Computed values

K4 O4 Te1 in P-1, No. 2 / r2SCAN / magnetic moment: 0.0 Bohr magnetons per atom